Ni₂ZnSi (#225) by phonons alone in PBEsol, at 300 K => mean free path of electrons at 300 K 9.5 nm
MoGeSi (#129) by phonons alone in PBEsol, at 300 K => mean free path of electrons at 300 K 30.0 nm
Zr₃N (#182) by phonons alone in PBEsol, at 300 K => mean free path of electrons at 300 K 6.0 nm
Zr₂B₂S (#187) by phonons alone in r²SCAN, at 300 K => mean free path of electrons at 300 K 23.6 nm
Ca₂NiRhN₂ (#47) by phonons alone in PBEsol, at 300 K => mean free path of electrons at 300 K 20.0 nm
Cu3Au-type Pt₃Cd by phonons alone in PBEsol, at 300 K => mean free path of electrons at 300 K 7.5 nm
RhCuH₂ (#166) by phonons alone in PBEsol, at 300 K => mean free path of electrons at 300 K 7.4 nm
TaC (P63/mmc) by phonons alone in PBEsol, at 300 K => mean free path of electrons at 300 K 8.5 nm
Sc₂SnC (#194) by phonons alone in PBEsol, at 300 K => mean free path of electrons at 300 K 6.9 nm
Th₂Tl (#140) by phonons alone in PBEsol, at 300 K => mean free path of electrons at 300 K 4.7 nm
LuMgPdIn₄ (#123) by phonons alone in PBEsol, at 300 K => mean free path of electrons at 300 K 14.0 nm
CaPtGe (P213) by phonons alone in PBEsol, at 300 K => mean free path of electrons at 300 K 9.7 nm
SrNiH3 (Pm-3m) by phonons alone in PBEsol, at 300 K => mean free path of electrons at 300 K 32.5 nm
SrAg₅ (#191) by phonons alone in PBEsol, at 300 K => mean free path of electrons at 300 K 16.8 nm
BaIr₂In₉ (#191) by phonons alone in PBEsol, at 300 K => mean free path of electrons at 300 K 13.3 nm
HfTaCN (#123) by phonons alone in PBEsol, at 300 K => mean free path of electrons at 300 K 5.0 nm
LiLaPbSi (#63) by phonons alone in PBEsol, at 300 K => mean free path of electrons at 300 K 15.2 nm
CsSrAuHg₃ (#156) by phonons alone in PBEsol, at 300 K => mean free path of electrons at 300 K 3.8 nm
TlInPb₂ (#166) by phonons alone in PBEsol, at 300 K => mean free path of electrons at 300 K 6.8 nm
Th₂Au (#140) by phonons alone in PBEsol, at 300 K => mean free path of electrons at 300 K 2.7 nm
Li₂H (#164) by phonons alone in PBEsol, at 300 K => mean free path of electrons at 300 K 13.0 nm
tetragonal LaC2 (I4/mmm) by phonons alone in PBEsol, at 300 K => mean free path of electrons at 300 K 8.9 nm
Pd₂InSb (#187) by phonons alone in PBEsol, at 300 K => mean free path of electrons at 300 K 7.7 nm
LuIn₃ (#221) by phonons alone in PBEsol, at 300 K => mean free path of electrons at 300 K 10.5 nm
BaZnSi (#194) by phonons alone in PBEsol, at 300 K => mean free path of electrons at 300 K 6.5 nm
LiMg₃InAl (#99) by phonons alone in PBEsol, at 300 K => mean free path of electrons at 300 K 13.0 nm
PdBi2 (Fm-3m) by phonons alone in PBEsol, at 300 K => mean free path of electrons at 300 K 15.7 nm
Sc₂Ti₂ON₃ (#166) by phonons alone in PBEsol, at 300 K => mean free path of electrons at 300 K 4.7 nm
TiMoC₂ (#194) by phonons alone in PBEsol, at 300 K => mean free path of electrons at 300 K 24.5 nm
NaCa₃N (#194) by phonons alone in PBEsol, at 300 K => mean free path of electrons at 300 K 16.7 nm
SrNi2Si2 (I4/mmm) by phonons alone in PBEsol, at 300 K => mean free path of electrons at 300 K 4.8 nm
Pt₂InAs (#187) by phonons alone in PBEsol, at 300 K => mean free path of electrons at 300 K 6.6 nm